Calculated properties

Crystal	Space group	System	Theory	Formation energy [eV/atom]
Al₂Au₂HfNi₂Zr	P-3m1	2 + 2 superlattice	r2SCAN	-0.64